{"compound": "BaMnGe", "space_group": "#129", "method": "r2SCAN+rVV10", "E_f [eV atom⁻¹]": -0.55}
{"compound": "Cr2B", "space_group": "#70", "method": "PBEsol", "E_f [eV atom⁻¹]": -0.42}